Nb3V8Zr in P3m1, #156, neutral Nb-site vacancy (v_Nb) (next to 3 Nb, 12 V and 1 Zr), 36-atom cell by DFT (r2SCAN) -> average DOS within approximately ±0.4 eV of the Fermi level 1.203 states/eV per atom